CdNi2Al in P4/mmm by r²SCAN+rVV10 → D(E) averaged from about 0.2 eV below to about 0.2 eV above E_F 0.527 states/eV per atom, average v_F 5.261 10⁵ m/s
Al₃CuNiPtZr₃ in P6̄, No. 174 by HISS → D(E) averaged from about 0.2 eV below to about 0.2 eV above E_F 0.355 states/eV per atom
Ni3FeS4 in I-42m by DFT-HSE06 → D(E) averaged from about 0.2 eV below to about 0.2 eV above E_F 0.626 states/eV per atom
Cu₄Ni₃Ru in Cmm2, No. 35 by DFT-r2SCAN → D(E) averaged from about 0.2 eV below to about 0.2 eV above E_F 0.923 states/eV per atom, DOS spin polarization near E_F -49.05 %, maximum site-projected spin moment 1.048 Bohr magnetons